DFT results

With r2SCAN, we obtain for tin replacing aluminum (SnAl) (site 2 of 4) in Al<sub>2</sub>InSb<sub>3</sub> (P1, no. 1) (1 in 8) (remark: doubtful) a substitutional energy of 1.16 eV. With PBE, we obtain for the (11-20) face of delta-tungsten mononitride (5.7 Å film) a mean nearest-neighbor separation of 2.110 Å, an extent of the slab's atomic coordinates along the surface normal of 4.142 Å and a shortest nearest-neighbor distance of 2.090 Å. Calculations on the (110) surface of Fe2CoPd (P4/mmm) (3.9 Å film) with PBE yield an electronic density of states near the Fermi level (within about 0.2 eV) of 0.907 states/eV per atom and a degree of spin polarisation around E<sub>F</sub> of -61.89 %. With PBEsol+D3(BJ), we obtain for the (11-20) face of ordered Cd<sub>0.5</sub>Hg<sub>0.5</sub>Se<sub>0.5</sub>Te<sub>0.5</sub> (P3m1, no. 156) (4.5 Å film) (remark: doubtful: it includes the strain energy of another functional's geometry) an E<sub>surf</sub> of 0.43 J/m². With PET-OMAD-S (machine-learned potential), we obtain for ordered Al<sub>0.25</sub>In<sub>0.75</sub>As<sub>0.25</sub>Sb<sub>0.75</sub> (Amm2, no. 38) a volume of 31.5 Å³/atom. With revPBE, we obtain for the (11-20) face of Al<sub>2</sub>NP (P3m1, no. 156) (3.5 Å film) an electron affinity of 2.96 eV. With PBE+D3(BJ), we obtain for a neutral Ta interstitial in TaMoSe4 (P-6m2) (24-atom cell, from the pure elements) a ΔE<sub>f</sub> of 1.48 eV. Calculations on the (010) face of CoFe<sub>2</sub>Mn (Imm2, no. 44) (4.0 Å film) with MEAM (force field) yield an E<sub>surf</sub> of 2.05 J/m². Calculations on IrTi<sub>2</sub>ZrHf<sub>4</sub>Si<sub>8</sub> (Pm, no. 6) with optB88-vdW yield an electronic density of states near the Fermi level (within about 0.4 eV) of 0.434 states/eV per atom. Calculations on tin replacing titanium (SnTi) in ordered Hf<sub>0.5</sub>Ti<sub>0.5</sub>N (Pmmn, no. 59) (1 in 8) with r2SCAN yield an electronic density of states near the Fermi level (within about 0.4 eV) of 0.337 states/eV per atom. With PBEsol, we obtain for Mn substituting for Co in MoWCo4 (F-43m) (6.25% Mn) an electronic density of states near the Fermi level (within about 0.4 eV) of 1.521 states/eV per atom, a degree of spin polarisation around E<sub>F</sub> of -9.67 % and a largest single-site spin moment (m<sub>max</sub>) of 1.299 μ_B. With rev-vdW-DF2, we obtain for a sheet of boron nitride (BN) (P-6m2, no. 187) (4 layers) a cleavage energy of 0.39 J/m². With PBE0, we obtain for aluminum replacing germanium (AlGe) in ordered Sn<sub>0.5</sub>Ge<sub>0.5</sub>S<sub>2</sub> (I4<sub>1</sub>/a, no. 88) (1 in 10) a largest single-site spin moment (m<sub>max</sub>) of 0.057 μ_B. With r2SCAN, we obtain for a sheet of ReMoW<sub>2</sub>Se<sub>8</sub> (remark: doubtful: it includes the strain energy of another functional's geometry) a formation enthalpy of -0.50 eV per atom. Calculations on a sheet of MoSnS<sub>4</sub> (C2/m, no. 12) (1 layer) with PBE+D3(BJ) yield a mean nearest-neighbor separation of 2.451 Å, an out-of-plane distance between the outermost atoms of 3.138 Å, a cell length a of 3.299 Å and a unit cell dimension b of 6.237 Å. With r2SCAN+SOC, we obtain for the (100) face of ReTa (Cmmm, no. 65) (11.0 Å film) a calculated electronic band gap of 0.00 eV.